* monoclinic RuNi2Sc8 (C2/m, monoclinic), (20-1) slab, without spin polarization: DFT (r2SCAN) surface energy 1.38 J/m²
* orthorhombic ZnErCsTe3 (Cmcm, orthorhombic), (011) slab: DFT (r2SCAN) surface energy 0.30 J/m²